Calculated properties

* an antiparallel bilayer of SnSe2 on HfSe2 in AbC AcB stacking, sites lettered from the bottom, anions in capitals, strained to a common lattice: DFT (LDA) (remark: not checked against measurements) perpendicular distance between facing atomic planes of neighbouring layers 2.875 Å, change in electrostatic potential from the bottom vacuum to the top vacuum 59.6 mV, rigid-layer shear mode frequency 15.6 cm^-1, out-of-plane rigid-layer mode frequency 30.3 cm^-1
* gaseous ReOF3, name: trifluorooxorhenium: CCSD(T)//ωB97X-D3(BJ) (remark: not checked against measurements) ionisation energy (vertical) 10.32 eV, adiabatic IP 9.68 eV, electron affinity at the fixed neutral geometry 2.05 eV, EA_adiab 3.11 eV, anion VDE 3.55 eV
* bare Pnma-NiSi(010) (shortest cell edge along b), Si atom (bonded to O and 3 C) of intact adsorbed SiMe3(OMe), coverage 0.89 per nm²: r2SCAN on r2SCAN+rVV10 geometries (remark: the thin slab distorts; the surface is metastable, as it has a lower form) ground-state Bader charge of Si 2.87 e
* amorphous In-Zn oxide (In:Zn = 1:5), Zn atom (neighbours O at 1.93, 1.93, 2.03 and 2.04 Å; nearest metal Zn at 2.82 Å; 4.08 Å from the defect) at an O vacancy holding two H (charge +1; as two H on metals; the missing O was bonded to 4 Zn; nearest metals Zn at 1.8 Å, Zn at 1.9 Å, Zn at 2.3 Å, Zn at 2.4 Å and Zn at 3.1 Å): LAK on r2SCAN geometries (remark: a learned potential made the glass; the structure isn't a minimum in HSE06; this form is never the stable one in HSE06) local s spin magnetization inside the PAW sphere -0.002 electrons, spin-up minus spin-down p occupancy of the atom's PAW sphere 0.003 electrons, l = 2 spin population in the atom's PAW augmentation sphere 0.015 electrons